Zr2TiNi3PdAs4 [Pm] by r2SCAN → avg. Bader vol. (Zr) 13.7 Å^3, avg. Bader vol. (Ti) 10.5 Å^3, avg. Bader vol. (Ni) 13.1 Å^3, avg. Bader vol. (Pd) 18.8 Å^3, avg. Bader vol. (As) 20.9 Å^3
ScGeTe4 [Cmc21] by r2SCAN+rVV10 → 3d-projected local density of states at the Fermi level per eV per scandium atom 0.25, 4s-projected local density of states at the Fermi level per eV per germanium atom 0.078, 4p-projected local density of states at the Fermi level per eV per germanium atom 0.12, 5s-projected local density of states at the Fermi level per eV per tellurium atom 0.004, 5p-projected local density of states at the Fermi level per eV per tellurium atom 0.31
C12H12F3NO3S [P1] by r2SCAN+rVV10 → C44 5.4 GPa, C55 7.4 GPa, C66 4.9 GPa, C14 -0.7 GPa, C15 0.4 GPa, C16 0.8 GPa
lithium copper iron oxide (Li2CuFeO4) [P2/m] by r2SCAN+U → avg. Bader vol. (Li) 2.9 Å^3, avg. Bader vol. (Cu) 7.7 Å^3, avg. Bader vol. (Fe) 7.3 Å^3, avg. Bader vol. (O) 12.5 Å^3
yttrium gold sulfide (Y6AuS5) [C2/m] by r2SCAN → total DOS at the Fermi energy calculated with SOC 0.32 per eV per atom
Ca3Ga3Al2 intermetallic [Cmcm] by r2SCAN → 3d-projected local density of states at the Fermi level per eV per calcium atom 0.23, 4s-projected local density of states at the Fermi level per eV per gallium atom 0.025, 4p-projected local density of states at the Fermi level per eV per gallium atom 0.31, 3p-projected local density of states at the Fermi level per eV per aluminum atom 0.15
sodium calcium plutonium fluoride (NaCa2PuF8) [I4/mmm] by r2SCAN → density of states effective mass for electrons 20 m₀, effective conduction band density of states (300 K) 2.2e+21 cm^-3, spacing of the two lowest conduction bands in the spin channel of the CBM 0.40 eV, opposite-spin CB edge relative to the overall CB minimum 1.53 eV, mh* (DOS) 21 m₀, hole effective density of states (Nv) at 300 K 2.4e+21 cm^-3
Zr3Mn2Ni intermetallic [P4/mmm] by r2SCAN → minimum zirconium–nickel bond distance d_min 2.77 Å, minimum zirconium–manganese bond distance d_min 2.93 Å
La2Fe2Si2B [C2/m] by r2SCAN → formation enthalpy -0.47 eV/atom
potassium thallium neodymium iodide (KTl2NdI6) [R3] by r2SCAN+rVV10 → ΔE(VB1–VB2) 0.18 eV
Ti2FeIn [P4/mmm] by r2SCAN → principal component of the electric field gradient at the indium site -5.03 ×10²¹ V/m², asymmetry parameter η of the In EFG tensor 0.00, magnitude of CQ(In) 93.9 MHz, highest In NQR frequency 15.7 MHz
ScPdCu intermetallic [I4mm] by r2SCAN → unscreened Drude plasma frequency ħω_p 4.62 eV, lowest plasmon energy 10.55 eV, opaque-surface solar absorptance α_sol 48 %, fraction of daylight transmitted by a 10-nm-thick film 42 %, hyperbolic spectral bandwidth Δ(ħω) 0.00 eV, mean imaginary part of the interband dielectric function from 800 to 2500 nm 28